First-principles data

| crystal | symmetry | system | method | RPBE energy relative to the mixture of competing phases [meV per atom] |
|---|---|---|---|---|
| monoclinic Ca4Al2Si2O11 | C2 | compare: mixture | RPBE against the same mixture relaxed again | 99 |
| hexagonal YRh5 | P6/mmm | compare: mixture | RPBE against the same mixture relaxed again | 72 |
| cubic Ni3In | Pm-3m | compare: mixture | RPBE against the same mixture relaxed again | 56 |
| LaMoO4 | C2/c | compare: mixture | RPBE against the same mixture relaxed again | -17 |